Relaxed structures from a DFT study of Cu on Si's site at the Lomer edge dislocation in Si (Fd-3m)

They can include metastable forms and reference structures, such as a clean host or a free molecule. Learned potentials proposed many of the starting structures, and made any amorphous part.

The defect in the dipole's cell (CuSi559, charge +1), relaxed in r2SCAN:
560
Lattice="19.118 -19.3038 -1.9265 19.1181 19.3038 1.9234 0 0 15.3992" pbc="T T T"
Si 19.189 -17.247 -0.002
Si 21.207 -15.866 -0.003
Si 17.377 -15.842 -0.003
Si 15.885 -11.679 -0.004
Si 19.62 -11.74 -0.004
Si 23.464 -11.735 -0.004
Si 12.111 -11.561 -0.007
Si 25.446 -10.373 -0.003
Si 14.037 -10.296 -0.006
Si 17.777 -10.317 -0.004
Si 21.546 -10.347 -0.004
Si 8.271 -6.464 0
Si 12.111 -6.471 -0.003
Si 15.825 -6.306 -0.004
Si 19.53 -6.193 -0.004
Si 23.398 -6.171 -0.004
Si 27.355 -6.046 -0.002
Si 31.279 -6.046 -0.001
Si 10.193 -5.233 -0.001
Si 6.488 -5.014 0
Si 13.897 -5.021 -0.003
Si 17.58 -4.812 -0.005
Si 21.399 -4.808 -0.005
Si 25.295 -4.751 -0.003
Si 33.334 -4.74 -0.001
Si 29.32 -4.588 0.001
Si 9.006 -1.238 -0.001
Si 11.389 -1.238 -0.003
Si 5.408 -0.759 0
Si 14.986 -0.759 -0.006
Si 1.533 -0.704 0
Si 18.87 -0.693 -0.014
Si 35.891 -0.663 -0.003
Si 22.744 -0.649 -0.032
Si 26.693 -0.605 0.01
Si 31.942 -0.544 -0.004
Si 18.841 -18.59 1.923
Si 17.57 -14.486 1.922
Si 21.388 -14.496 1.922
Si 19.523 -13.107 1.922
Si 23.391 -13.136 1.922
Si 15.817 -12.991 1.922
Si 10.182 -9.019 1.918
Si 14.044 -9.01 1.92
Si 17.779 -8.981 1.922
Si 21.548 -8.956 1.921
Si 25.448 -8.939 1.922
Si 29.314 -8.934 1.923
Si 12.117 -7.752 1.919
Si 8.261 -7.739 1.926
Si 15.89 -7.621 1.92
Si 19.627 -7.559 1.921
Si 23.469 -7.573 1.921
Si 27.377 -7.492 1.923
Si 10.196 -3.986 1.923
Si 6.583 -3.713 1.925
Si 13.807 -3.719 1.921
Si 17.396 -3.45 1.917
Si 21.224 -3.421 1.906
Si 25.177 -3.35 1.921
Si 33.459 -3.341 1.922
Si 29.328 -3.132 1.93
Si 8.507 -2.471 1.923
Si 11.886 -2.472 1.922
Si 4.984 -2.091 1.925
Si 15.406 -2.094 1.92
Si 19.208 -2.04 1.914
Si 23.083 -2.013 1.915
Si 35.561 -2.016 1.922
Si 27.091 -1.928 1.938
Si 31.564 -1.896 1.923
Si 7.937 1.898 1.924
Si 12.453 1.896 1.922
Si 3.932 2.025 1.924
Si 16.457 2.023 1.921
Si 20.317 2.058 1.918
Si 24.111 2.072 1.853
Si 34.508 2.1 1.921
Si 27.609 2.471 1.916
Si 30.985 2.477 1.917
Si 10.194 3.11 1.923
Si 6.04 3.344 1.923
Si 14.349 3.343 1.922
Si 18.298 3.44 1.92
Si 22.129 3.459 1.897
Si 25.687 3.713 1.919
Si 32.908 3.722 1.918
Si 29.295 3.99 1.92
Si 8.256 7.48 1.923
Si 12.132 7.479 1.923
Si 16.038 7.57 1.924
Si 19.867 7.584 1.936
Si 23.606 7.65 1.937
Si 27.353 7.733 1.912
Si 10.194 8.921 1.924
Si 14.057 8.931 1.924
Si 17.945 8.97 1.93
Si 21.713 9.002 1.928
Si 25.451 9.027 1.926
Si 29.292 9 1.912
Si 23.677 13.005 1.925
Si 16.108 13.139 1.926
Si 19.971 13.118 1.926
Si 18.106 14.504 1.925
Si 21.922 14.497 1.925
Si 19.192 -17.247 3.848
Si 21.209 -15.865 3.847
Si 17.38 -15.841 3.847
Si 15.888 -11.678 3.848
Si 19.622 -11.74 3.847
Si 23.464 -11.734 3.847
Si 12.12 -11.555 3.848
Si 25.447 -10.373 3.847
Si 14.044 -10.29 3.847
Si 17.779 -10.315 3.848
Si 21.547 -10.346 3.847
Si 8.275 -6.463 3.849
Si 12.109 -6.477 3.847
Si 15.826 -6.307 3.845
Si 19.533 -6.183 3.841
Si 23.397 -6.168 3.845
Si 27.355 -6.044 3.848
Si 10.197 -5.231 3.848
Si 6.49 -5.014 3.849
Si 13.896 -5.024 3.846
Si 17.58 -4.808 3.843
Si 21.406 -4.793 3.841
Si 25.293 -4.747 3.848
Si 33.332 -4.738 3.848
Si 9.005 -1.239 3.848
Si 11.387 -1.24 3.848
Si 5.41 -0.759 3.85
Si 14.98 -0.763 3.846
Si 18.854 -0.705 3.845
Si 22.726 -0.662 3.837
Si 35.897 -0.663 3.847
Si 26.671 -0.555 3.842
Si 31.955 -0.544 3.847
Si 7.545 0.549 3.849
Si 12.846 0.547 3.847
Si 3.599 0.672 3.849
Si 16.789 0.671 3.846
Si 20.663 0.716 3.844
Si 24.54 0.758 3.83
Si 34.087 0.768 3.847
Si 28.116 1.244 3.844
Si 30.496 1.246 3.846
Si 10.194 4.571 3.848
Si 6.166 4.741 3.848
Si 14.222 4.739 3.848
Si 18.115 4.807 3.847
Si 21.935 4.81 3.837
Si 25.597 5.022 3.844
Si 33.007 5.024 3.844
Si 29.303 5.237 3.844
Si 8.23 6.033 3.848
Si 12.158 6.032 3.848
Si 16.113 6.167 3.848
Si 19.98 6.194 3.845
Si 23.675 6.316 3.848
Si 27.38 6.47 3.844
Si 31.223 6.474 3.845
Si 18.287 15.875 3.849
Si 22.115 15.853 3.849
Si 20.302 17.258 3.849
Si 31.279 -6.046 3.85
Si 29.32 -4.588 3.852
Si 1.536 -0.704 3.85
Si 21.718 10.333 3.853
Si 25.454 10.307 3.853
Si 14.059 10.365 3.85
Si 17.951 10.355 3.855
Si 16.032 11.738 3.852
Si 23.608 11.692 3.85
Si 12.132 11.813 3.85
Si 19.872 11.752 3.851
Si 18.841 -18.59 5.773
Si 17.571 -14.486 5.773
Si 21.388 -14.496 5.772
Si 19.523 -13.107 5.772
Si 23.391 -13.137 5.772
Si 15.817 -12.992 5.773
Si 10.184 -9.017 5.778
Si 14.046 -9.008 5.775
Si 17.782 -8.974 5.772
Si 21.547 -8.954 5.771
Si 25.447 -8.938 5.771
Si 29.314 -8.934 5.772
Si 8.261 -7.738 5.773
Si 12.119 -7.749 5.776
Si 15.891 -7.616 5.774
Si 23.468 -7.57 5.771
Si 19.632 -7.548 5.771
Si 27.376 -7.491 5.772
Si 10.195 -3.987 5.774
Si 6.584 -3.713 5.774
Si 13.805 -3.721 5.771
Si 17.391 -3.455 5.771
Si 21.221 -3.426 5.769
Si 25.17 -3.345 5.771
Si 33.46 -3.341 5.772
Si 29.319 -3.119 5.772
Si 8.507 -2.471 5.773
Si 11.885 -2.473 5.773
Si 4.985 -2.091 5.774
Si 15.403 -2.096 5.771
Si 19.202 -2.047 5.772
Si 23.071 -2.015 5.772
Si 35.562 -2.016 5.772
Si 27.066 -1.9 5.771
Si 31.564 -1.895 5.772
Si 7.938 1.898 5.774
Si 12.452 1.896 5.773
Si 3.934 2.024 5.774
Si 16.455 2.022 5.772
Si 20.314 2.057 5.772
Si 24.107 2.098 5.77
Si 34.512 2.101 5.771
Si 27.618 2.476 5.77
Si 30.994 2.48 5.771
Si 10.194 3.11 5.773
Si 6.04 3.344 5.773
Si 14.348 3.342 5.773
Si 18.296 3.438 5.773
Si 22.123 3.462 5.774
Si 25.698 3.722 5.772
Si 32.915 3.725 5.77
Si 29.304 3.993 5.771
Si 8.256 7.48 5.774
Si 12.133 7.479 5.774
Si 16.04 7.567 5.774
Si 19.882 7.559 5.773
Si 23.607 7.629 5.773
Si 27.372 7.746 5.772
Si 10.195 8.92 5.774
Si 14.059 8.93 5.774
Si 17.956 8.956 5.774
Si 21.718 8.991 5.773
Si 25.451 9.015 5.774
Si 29.304 9.011 5.772
Si 23.679 13.006 5.773
Si 16.107 13.142 5.774
Si 19.972 13.12 5.774
Si 18.106 14.505 5.774
Si 21.923 14.498 5.774
Si 19.19 -17.248 7.699
Si 21.207 -15.866 7.697
Si 17.378 -15.842 7.697
Si 15.885 -11.678 7.697
Si 19.62 -11.74 7.697
Si 23.464 -11.735 7.696
Si 12.111 -11.561 7.702
Si 25.446 -10.373 7.696
Si 14.038 -10.295 7.7
Si 17.777 -10.315 7.695
Si 21.545 -10.347 7.696
Si 8.272 -6.464 7.699
Si 12.113 -6.47 7.699
Si 15.828 -6.303 7.699
Si 19.536 -6.181 7.7
Si 23.398 -6.167 7.696
Si 27.355 -6.043 7.695
Si 31.28 -6.046 7.693
Si 10.194 -5.232 7.698
Si 6.488 -5.014 7.699
Si 13.898 -5.019 7.699
Si 17.583 -4.805 7.7
Si 21.408 -4.79 7.701
Si 25.294 -4.746 7.694
Si 33.334 -4.739 7.696
Si 29.321 -4.588 7.691
Si 9.005 -1.239 7.698
Si 11.388 -1.24 7.698
Si 5.41 -0.76 7.7
Si 14.981 -0.763 7.697
Si 1.536 -0.705 7.7
Si 18.856 -0.704 7.699
Si 22.729 -0.659 7.704
Si 35.898 -0.664 7.697
Si 26.674 -0.555 7.7
Si 31.956 -0.544 7.697
Si 7.545 0.549 7.699
Si 12.847 0.548 7.698
Si 3.599 0.672 7.699
Si 16.79 0.67 7.698
Si 20.665 0.717 7.701
Si 24.543 0.76 7.714
Si 34.088 0.768 7.696
Si 28.119 1.244 7.696
Si 30.499 1.246 7.698
Si 10.195 4.57 7.699
Si 6.166 4.741 7.698
Si 14.222 4.739 7.699
Si 18.116 4.807 7.699
Si 21.936 4.81 7.71
Si 25.599 5.025 7.696
Si 33.008 5.024 7.697
Si 29.304 5.238 7.697
Si 8.23 6.032 7.698
Si 12.158 6.032 7.699
Si 16.114 6.166 7.699
Si 19.981 6.194 7.702
Si 23.676 6.316 7.7
Si 27.383 6.472 7.699
Si 31.224 6.473 7.696
Si 21.718 10.333 7.694
Si 25.454 10.306 7.694
Si 14.06 10.363 7.698
Si 17.951 10.354 7.694
Si 16.033 11.738 7.696
Si 23.608 11.692 7.697
Si 12.135 11.81 7.698
Si 19.872 11.752 7.697
Si 18.288 15.875 7.699
Si 22.116 15.853 7.699
Si 20.303 17.258 7.698
Si 18.836 -18.591 9.623
Si 17.565 -14.486 9.623
Si 21.386 -14.496 9.622
Si 19.52 -13.108 9.622
Si 23.389 -13.137 9.621
Si 15.812 -12.991 9.622
Si 10.184 -9.011 9.625
Si 14.044 -9.008 9.623
Si 17.779 -8.98 9.62
Si 21.548 -8.956 9.62
Si 25.448 -8.939 9.62
Si 29.313 -8.934 9.62
Si 8.257 -7.737 9.624
Si 12.119 -7.746 9.623
Si 15.89 -7.619 9.622
Si 19.627 -7.559 9.619
Si 23.469 -7.572 9.62
Si 27.377 -7.491 9.62
Si 10.197 -3.986 9.623
Si 6.584 -3.714 9.624
Si 13.809 -3.716 9.624
Si 17.399 -3.447 9.626
Si 21.23 -3.415 9.634
Si 25.18 -3.348 9.621
Si 33.462 -3.342 9.622
Si 29.332 -3.134 9.612
Si 8.508 -2.471 9.623
Si 11.886 -2.472 9.624
Si 4.985 -2.091 9.625
Si 15.409 -2.092 9.624
Si 19.211 -2.037 9.63
Si 23.088 -2.005 9.632
Si 35.562 -2.017 9.622
Si 27.097 -1.931 9.601
Si 31.565 -1.897 9.62
Si 7.938 1.898 9.624
Si 12.455 1.896 9.624
Si 3.933 2.024 9.624
Si 16.46 2.023 9.624
Si 20.321 2.06 9.627
Si 34.51 2.099 9.622
Si 27.614 2.472 9.623
Si 30.99 2.478 9.626
Si 10.195 3.11 9.624
Si 6.04 3.344 9.623
Si 14.351 3.342 9.624
Si 18.301 3.44 9.627
Si 25.694 3.718 9.622
Si 32.912 3.722 9.623
Si 29.299 3.99 9.621
Si 8.256 7.48 9.623
Si 12.132 7.479 9.623
Si 16.039 7.569 9.623
Si 19.87 7.581 9.613
Si 23.606 7.649 9.611
Si 27.356 7.737 9.63
Si 10.194 8.92 9.623
Si 14.058 8.93 9.624
Si 17.947 8.968 9.619
Si 21.713 9.001 9.62
Si 25.452 9.027 9.621
Si 29.295 9.003 9.63
Si 23.678 13.005 9.622
Si 16.108 13.139 9.622
Si 19.972 13.118 9.623
Si 18.106 14.504 9.623
Si 21.923 14.497 9.623
Si 24.12 2.08 9.683
Si 22.134 3.46 9.652
Si 19.178 -17.246 11.548
Si 21.201 -15.866 11.547
Si 17.361 -15.842 11.547
Si 15.885 -11.678 11.546
Si 19.62 -11.74 11.546
Si 23.464 -11.735 11.546
Si 12.112 -11.557 11.548
Si 25.446 -10.373 11.546
Si 14.039 -10.293 11.547
Si 17.777 -10.316 11.545
Si 21.546 -10.347 11.545
Si 8.271 -6.463 11.549
Si 12.111 -6.47 11.548
Si 15.825 -6.306 11.546
Si 19.53 -6.192 11.543
Si 23.398 -6.171 11.544
Si 27.356 -6.046 11.545
Si 31.279 -6.046 11.545
Si 10.193 -5.231 11.548
Si 6.487 -5.013 11.549
Si 13.897 -5.021 11.547
Si 17.58 -4.812 11.546
Si 21.399 -4.809 11.544
Si 25.295 -4.75 11.544
Si 33.334 -4.74 11.547
Si 29.321 -4.588 11.543
Si 9.006 -1.238 11.548
Si 11.389 -1.238 11.549
Si 5.408 -0.76 11.55
Si 14.99 -0.758 11.549
Si 35.891 -0.664 11.548
Si 26.708 -0.611 11.529
Si 31.944 -0.545 11.549
Si 7.544 0.548 11.549
Si 12.852 0.547 11.548
Si 3.597 0.671 11.549
Si 34.078 0.766 11.546
Si 28.101 1.231 11.546
Si 30.481 1.245 11.55
Si 10.195 4.571 11.548
Si 6.165 4.741 11.548
Si 14.224 4.74 11.549
Si 21.902 4.861 11.548
Si 33 5.025 11.547
Si 8.23 6.033 11.548
Si 12.158 6.032 11.549
Si 16.113 6.168 11.55
Si 19.959 6.229 11.541
Si 23.661 6.343 11.537
Si 21.717 10.334 11.546
Si 25.45 10.308 11.548
Si 14.058 10.366 11.547
Si 17.95 10.356 11.546
Si 16.032 11.739 11.547
Si 23.606 11.694 11.547
Si 12.132 11.813 11.547
Si 19.871 11.753 11.548
Si 18.288 15.874 11.549
Si 22.116 15.852 11.549
Si 20.303 17.257 11.548
Si 1.533 -0.705 11.55
Si 18.877 -0.689 11.558
Si 22.762 -0.633 11.582
Si 16.804 0.673 11.55
Si 20.697 0.731 11.56
Si 24.657 0.71 11.609
Si 18.119 4.813 11.551
Si 25.552 5.008 11.553
Si 29.28 5.229 11.551
Si 27.357 6.457 11.563
Si 31.208 6.465 11.552
Si 18.836 -18.591 13.473
Si 17.564 -14.486 13.471
Si 21.385 -14.496 13.471
Si 19.519 -13.108 13.47
Si 23.389 -13.137 13.471
Si 15.81 -12.992 13.47
Si 10.184 -9.011 13.472
Si 14.044 -9.007 13.471
Si 17.78 -8.98 13.47
Si 21.548 -8.956 13.47
Si 25.448 -8.939 13.471
Si 29.313 -8.933 13.471
Si 8.258 -7.737 13.474
Si 12.119 -7.747 13.472
Si 15.891 -7.62 13.471
Si 19.627 -7.559 13.469
Si 23.469 -7.573 13.47
Si 27.377 -7.491 13.471
Si 10.195 -3.987 13.473
Si 6.583 -3.713 13.474
Si 13.806 -3.719 13.472
Si 17.394 -3.454 13.47
Si 21.217 -3.442 13.467
Si 25.177 -3.356 13.47
Si 33.46 -3.343 13.473
Si 29.326 -3.136 13.472
Si 8.507 -2.471 13.473
Si 11.885 -2.473 13.473
Si 4.983 -2.092 13.475
Si 15.407 -2.096 13.471
Si 19.208 -2.05 13.471
Si 23.067 -2.042 13.471
Si 35.561 -2.018 13.472
Si 27.092 -1.933 13.472
Si 31.562 -1.901 13.472
Si 7.939 1.898 13.473
Si 12.468 1.898 13.473
Si 3.929 2.025 13.474
Si 16.501 2.032 13.473
Cu 23.966 1.978 13.46
Si 20.45 2.103 13.475
Si 34.483 2.103 13.471
Si 27.499 2.44 13.467
Si 30.939 2.493 13.472
Si 10.2 3.112 13.473
Si 6.039 3.344 13.473
Si 14.371 3.345 13.473
Si 18.36 3.448 13.474
Si 22.266 3.582 13.486
Si 25.518 3.647 13.457
Si 32.878 3.726 13.47
Si 29.208 3.978 13.471
Si 8.255 7.48 13.473
Si 12.131 7.48 13.473
Si 16.037 7.572 13.473
Si 19.867 7.584 13.473
Si 23.601 7.642 13.474
Si 27.358 7.749 13.473
Si 10.193 8.922 13.473
Si 14.056 8.933 13.473
Si 17.945 8.971 13.473
Si 21.713 9.002 13.473
Si 25.444 9.026 13.473
Si 29.298 9.011 13.472
Si 23.677 13.005 13.473
Si 16.108 13.139 13.474
Si 19.971 13.118 13.474
Si 18.106 14.504 13.474
Si 21.922 14.497 13.474
Si 24.623 0.701 15.332
Si 7.544 0.549 15.398
Si 12.851 0.548 15.397
Si 3.597 0.672 15.399
Si 16.8 0.672 15.395
Si 20.69 0.725 15.388
Si 34.078 0.766 15.396
Si 28.095 1.231 15.391
Si 30.477 1.244 15.392
Si 10.194 4.572 15.398
Si 6.165 4.741 15.397
Si 14.223 4.74 15.397
Si 18.116 4.814 15.396
Si 21.893 4.869 15.408
Si 25.54 4.996 15.378
Si 32.997 5.025 15.394
Si 29.275 5.23 15.39
Si 8.229 6.033 15.397
Si 12.157 6.032 15.397
Si 16.111 6.169 15.397
Si 19.952 6.234 15.409
Si 23.658 6.343 15.412
Si 27.345 6.449 15.378
Si 31.205 6.465 15.39
Si 21.717 10.334 15.4
Si 25.45 10.308 15.399
Si 14.058 10.366 15.399
Si 17.95 10.356 15.401
Si 16.032 11.739 15.4
Si 23.606 11.694 15.399
Si 12.132 11.814 15.399
Si 19.871 11.753 15.4
Si 18.287 15.873 15.399
Si 22.115 15.852 15.399
Si 20.302 17.256 15.399
